Simulation summary

According to optB88-vdW, sulfurous dichloride (space group P2_1/m) (remark: doubtful: it relaxed to a cell whose proportions differ from the given one's by over 8%) has a volume per atom of 20.8 Å^3/atom. At the HSE06 level, ordered Cd0.75Mg0.25S0.5Te0.5 (space group R3m) shows a volume per atom of 29.6 Å^3/atom. According to revTPSS, Li4RaSb2 (space group R-3m) has a volume per atom of 25.6 Å^3/atom. According to r2SCAN, NbRuRhAl (space group P4mm) has a volume per atom of 14.5 Å^3/atom.